Computed values

We ran SG4 on CdZn₃W₄O₁₆ [P2] and found that its computed band gap is 2.94 eV.
We ran M06-SX on ordered In₀.₅Al₀.₅Cl₃ [C2] (+1% biaxial strain parallel to (001)) and found that its computed band gap is 5.63 eV.
We ran HSE12s on AgCu [Pm-3m] and found that its computed band gap is 0.00 eV.
When TaNi₆Cd [P4/mmm] is calculated with r2SCAN, the computed band gap is 0.00 eV.
When Zr₂TiSe₆ [C2/m] is calculated with r2SCAN+rVV10, the computed band gap is 0.24 eV.
We ran GLLB-SC on CdZn₂S₃ [P3m1] (+2.4% biaxial strain parallel to (112̄0)) and found that its computed band gap is 2.52 eV.
We ran HSE12s on Ba2SrMg [P4/mmm] (on the lattice of Ba2SrZn) and found that its computed band gap is 0.00 eV.
When GaAlSe3 [R3c] (on the lattice of GaAlS3) is calculated with PBEsol, the computed band gap is 0.91 eV.
When Ru3Pd3Ge2Si [Amm2] is calculated with HSE06, the computed band gap is 0.00 eV.
We ran HSE06 on Sr₃Ga₂O₆ [I4/mmm] and found that its computed band gap is 2.87 eV.
When ordered CrS₁.₅Se₀.₅ [P3m1] is calculated with HSE06+D3(BJ), the computed band gap is 0.66 eV.
We ran evGW@r2SCAN on KTaAs2 [I-42d] (+1.6% biaxial strain in the (001) plane) and found that its computed band gap is 1.28 eV.
When ordered PbSe₀.₈Te₀.₂ [C2/m] (uniaxial strain ε = -0.75% along [001]) is calculated with HSE06, the computed band gap is 0.80 eV.
When TiNbNi₂Zn₂ [P3̄m1] (uniaxial strain ε = +1% along [11̄00]) is calculated with HSE06, the computed band gap is 0.00 eV.
We ran HISS on Ga4Al3Sb4As3 [R3m] and found that its computed band gap is 0.62 eV.
We ran HSE06 on Ca₅MgSe₆ [Cm] and found that its computed band gap is 3.92 eV.
We ran CAM-B3LYP on YGaN₂ [P4̄m2] (uniaxial strain ε = -0.5% along [100]) and found that its computed band gap is 4.62 eV.
We ran PBE0 on MgCd2HgTe4 [Pm] (at 6 GPa) and found that its computed band gap is 2.26 eV.
When Ag₂GeSeTe [P2₁/m] is calculated with HSE06, the computed band gap is 0.29 eV.
When Cu₄SnGeS₆ [Cm] is calculated with HSEsol, the computed band gap is 0.56 eV.
We ran HISS on Na₂MnSnBr₆ [R3] and found that its computed band gap is 3.65 eV.
We ran GW (G0W0 from HSE06) on Li₂BiIO₆ [Fm3̄m] and found that its computed band gap is 3.15 eV.
When AgSnF6 [P-1] (+3% biaxial strain in the (001) plane, other dimensions held) is calculated with LAK, the computed band gap is 0.00 eV.
When Au₃In [Pm3̄m] (lattice parameters set to Pd₃In values) is calculated with HSE06, the computed band gap is 0.00 eV.